Calculations on Cu2SnBi (P3m1) with PBEsol yield a formation energy per atom of 0.02 eV/atom. Calculations on Cu3AgAl3 (P1) (P1 order with 42% unlike pairs) with PBEsol yield a formation energy per atom of -0.10 eV/atom. Calculations on Ba2SrCaP2O (Cmme) with HSE06 yield a formation energy per atom of -1.72 eV/atom. Calculations on cubic K2ZrTaC6 (Fm-3m) with LDA yield a formation energy per atom of 1.64 eV/atom.